With optB88-vdW//r²SCAN+rVV10, we obtain for the reaction [C2H3O2]* + MoCl5 → Cl* + [C2H3O2]MoCl4* at a full inhibitor layer of acetic acid (bound by AcOH → C2H3O2* + ½ H2; 6.8 per nm²) on bare Co(0001) (1.47 nm² cell) (remark: not checked against measurements; an unconfirmed saddle) a transition-state level, with the zero of energy at the separated reactants of 0.32 eV. Calculations on the reaction [CH3O3S]* + Mo(CO)6 → [CH3O3S]Mo(CO)5* + CO at a full inhibitor layer of methanesulfonic acid (bound by MeSO3H + OH* → CH3SO3* + H2O; 3.4 per nm²), less one molecule per cell, on amorphous SiO2 with 4.1 OH/nm² (lateral cell area: 1.45 nm²) with r²SCAN+rVV10 (remark: not checked against measurements; one patch of a glass that a learned potential made; the slab has a lower form) yield a transition-state level, with the zero of energy at the separated reactants of 0.75 eV, a surface reaction barrier starting from the adsorbed state of 1.64 eV, a final-state energy with products adsorbed, relative to reactants at infinite separation of 0.38 eV and a ΔE_rxn (separated reactants → separated products) of 0.56 eV. With optB88-vdW//r²SCAN+rVV10, we obtain for the reaction Hf(OtBu)4 → C16H35HfO4* + H* (by C-H scission; Hf(OtBu)4 = tetrakis(tert-butoxo)hafnium) at a full inhibitor layer of butanethiol (bound by BuSH → C4H9* + S* + ½ H2; 2.7 per nm²) on bare W(110) slab (lateral cell area: 1.48 nm²) (remark: not checked against measurements; an unconfirmed saddle; the inhibitors move aside, over an unknown barrier) a transition-state level, with the zero of energy at the separated reactants of 0.48 eV, a surface reaction barrier starting from the adsorbed state of 1.77 eV and an inhibitor-induced shift in transition-state energy (inhibited minus uninhibited surface, each at its best site) of 2.84 eV. With rev-vdW-DF2 on r²SCAN+rVV10 geometries, we obtain for the reaction Ga-O + H2 → Ga-H + H-O of one molecule with one Ga-O bond in InGaZnO4 in the amorphous state (for cleavage of an individual 1.89 Å Ga–O bond chosen for a low-lying transition state, target Ga bearing 5 O, departing O shared by 2 Ga and 1 Zn at 96° and 149° to that bond) (remark: barely checked against measurements; a learned potential made the glass; other bonds change too; probably about 0.2 eV too low, to judge by coupled cluster on molecules; the search is unsure in glasses with a metal; reducing the cations instead may be far more favourable; the attacked bond doesn't fully break) an energy of the activated complex relative to the free gas and the bare glass of 1.11 eV. With rev-vdW-DF2//r²SCAN+rVV10, we obtain for the reaction Hf(NMe2)4 → Hf(NMe2)3* + NMe2* (Hf(NMe2)4 = tetrakis(dimethylamido)hafnium) at a full inhibitor layer of iodoethane (bound by EtI → C2H4* + I* + ½ H2; 2.5 per nm²) on bare Ru(0001) (1.57 nm² cell) (remark: not checked against measurements; from a constrained structure, not a true saddle; the inhibitors move aside, over an unknown barrier) a transition-state level, with the zero of energy at the separated reactants of 1.30 eV, a surface reaction barrier starting from the adsorbed state of 2.11 eV and an inhibitor-induced shift in transition-state energy (inhibited minus uninhibited surface, each at its best site) of 3.86 eV. With PBE0-D3(BJ) on r²SCAN+rVV10 geometries, we obtain for the reaction La-O + H2O → La-OH + H-O of one molecule with one La-O bond in amorphous La2Si2O7 (at one 2.64 Å bond picked as typical, with the attacked La bonded to 8 O, and the leaving O to 1 Si and 3 La at angles of 94°, 98° and 113° to the bond) (remark: barely checked against measurements; a learned potential made the glass; other bonds change too; probably about 0.2 eV too low, to judge by coupled cluster on molecules; the search is unsure in glasses with a metal; the attacked bond doesn't fully break; a higher saddle may lie on the way) an energy of the activated complex relative to the free gas and the bare glass of 0.37 eV and an ETS − E(lowest state of the molecule beside the bond) of 1.23 eV. Calculations on the reaction N-H* + Ru(EtCp)(NC4H4) → N-Ru(EtCp)* + pyrrole (Ru(EtCp)(NC4H4) = (ethylcyclopentadienyl)(pyrrolyl)ruthenium) at a full inhibitor layer of acetic acid (bound by AcOH + NH2* → C2H3O2* + NH3; 4.3 per nm²), less one molecule per cell, on amorphous Si3N4 with 4.3 NH2 and 4.3 NH per nm² (1.16 nm² cell) with optB88-vdW//r²SCAN+rVV10 (remark: not checked against measurements; its edge-sharing tetrahedra may be unusually reactive; one patch of a glass that a learned potential made; the slab has a lower form) yield a transition-state level, with the zero of energy at the separated reactants of 0.80 eV, a surface reaction barrier starting from the adsorbed state of 2.04 eV, an inhibitor-induced shift in transition-state energy (inhibited minus uninhibited surface, each at its best site) of 0.75 eV, a final-state energy with products adsorbed, relative to reactants at infinite separation of 0.69 eV and a ΔE_rxn (separated reactants → separated products) of 1.81 eV. Calculations on the reaction [C4H7O]* + RuCp2 → C5H5* + [C4H7O]Ru(C5H5)* (RuCp2 = bis(cyclopentadienyl)ruthenium) at a full inhibitor layer of butanal (bound by butanal → C4H7O* + ½ H2; 5.6 per nm²) on bare TiN(100) surface (lateral cell area: 1.78 nm²) with rev-vdW-DF2//r²SCAN+rVV10 (remark: not checked against measurements; from a constrained structure, not a true saddle) yield a transition-state level, with the zero of energy at the separated reactants of 5.32 eV.